According to DFT-PBE, Sn2TiSiO8 (C2/m, no. 12) has an atomic volume of 11 A^3/atom.
According to DFT-PBE, tetragonal TiBaO3 (under 8 GPa) has a lowest optical phonon frequency at Γ (imaginary shown as negative) of -103.5 cm-1, a one-third of the trace of the high-frequency dielectric tensor of 6.273 and a zero-frequency electronic refractive index (directional average) of 2.505. When TiBaO3 (P4mm) at ambient pressure is measured, the electronic permittivity is 5.8 (square of refractive index) and the refractive index is 2.4 (average).